CaGeS₂ (Pmc2₁, no. 26), at 600 kelvin by DFT-r2SCAN => lattice thermal conductivity (κl) along [100] 1.8 W/mK, lattice thermal conductivity along the b axis 1.4 W/mK, c-axis phonon thermal conductivity kph 0.88 W/mK
Sr₆N₂Te₃ (R3̄c, no. 167), at 600 kelvin by r2SCAN+rVV10 => lattice thermal conductivity (κl) along [100] 0.80 W/mK, lattice thermal conductivity along the b axis 0.80 W/mK, c-axis phonon thermal conductivity kph 1.1 W/mK
BiNiO(AsO₄) (P1̄, no. 2), at 600 kelvin by r2SCAN+U => phonon thermal conductivity (κph) 2.5 W/mK, kL (no isotope scattering) 2.5 W/mK, phonon thermal conductivity for a grain size of 100 nm 1.9 W/mK, phononic thermal diffusivity 0.86 mm²/s, CV/V 2.91 MJ/(m³ K), heat-capacity-weighted relative anharmonic linewidth (% of phonon frequency) 4.3
Ag₂GeTe₃ (Cmc2₁, no. 36), at 300 kelvin by r2SCAN+rVV10 => lattice thermal conductivity (κl) along [100] 0.52 W/mK, lattice thermal conductivity along the b axis 0.48 W/mK, c-axis phonon thermal conductivity kph 0.51 W/mK
In2CrVO6 (R3), at 300 K by r2SCAN+U => lattice thermal conductivity (κl) along [100] 10 W/mK, lattice thermal conductivity along the b axis 10 W/mK, c-axis phonon thermal conductivity kph 11 W/mK
TiPN₃ (Amm2, no. 38), at 300 kelvin by DFT-r2SCAN => phonon thermal conductivity (κph) 20 W/mK, kL (no isotope scattering) 20 W/mK, phonon thermal conductivity for a grain size of 100 nm 15 W/mK, phononic thermal diffusivity 10 mm²/s, CV/V 2.00 MJ/(m³ K), heat-capacity-weighted relative anharmonic linewidth (% of phonon frequency) 1.7
8H-ZnS, at 300 kelvin by DFT-r2SCAN => phonon thermal conductivity (κph) 29 W/mK, kL (no isotope scattering) 31 W/mK, phonon thermal conductivity for a grain size of 100 nm 8.9 W/mK, phononic thermal diffusivity 15 mm²/s, CV/V 1.91 MJ/(m³ K), heat-capacity-weighted relative anharmonic linewidth (% of phonon frequency) 1.8 [lab value: ZnS (zincblende, F-43m): thermal conductivity = 0.264 W/(cm K) (273 K)]
BaSiAs2 (I-42d), at 300 K by r2SCAN+rVV10 => phonon thermal conductivity (κph) 1.8 W/mK, kL (no isotope scattering) 1.8 W/mK, phonon thermal conductivity for a grain size of 100 nm 1.3 W/mK, phononic thermal diffusivity 1.2 mm²/s, CV/V 1.43 MJ/(m³ K), heat-capacity-weighted relative anharmonic linewidth (% of phonon frequency) 1.8
stannite Cu2ZnGeSe4 (I-42m), at 300 K by DFT-r2SCAN => lattice thermal conductivity (κl) along [100] 7.4 W/mK, lattice thermal conductivity along the b axis 7.4 W/mK, c-axis phonon thermal conductivity kph 6.4 W/mK [lab value: Cu2ZnGeSe4 (phase not stated): thermal conductivity = 3.21 W/(m K) (300 K)]
ZnB₂O₄ (C2/c, no. 15), at 300 kelvin by DFT-r2SCAN => phonon thermal conductivity (κph) 9.2 W/mK, kL (no isotope scattering) 9.5 W/mK, phonon thermal conductivity for a grain size of 100 nm 7.2 W/mK, phononic thermal diffusivity 3.2 mm²/s, CV/V 2.85 MJ/(m³ K), heat-capacity-weighted relative anharmonic linewidth (% of phonon frequency) 1.6
Ca2MgPtO6 (P21/c), at 600 K by DFT-r2SCAN => phonon thermal conductivity (κph) 2.7 W/mK, kL (no isotope scattering) 2.7 W/mK, phonon thermal conductivity for a grain size of 100 nm 2.3 W/mK, phononic thermal diffusivity 0.81 mm²/s, CV/V 3.36 MJ/(m³ K), heat-capacity-weighted relative anharmonic linewidth (% of phonon frequency) 4.5
Zn3BeS4 (I-42m), at 300 K by DFT-r2SCAN => lattice thermal conductivity (κl) along [100] 19 W/mK, lattice thermal conductivity along the b axis 19 W/mK, c-axis phonon thermal conductivity kph 20 W/mK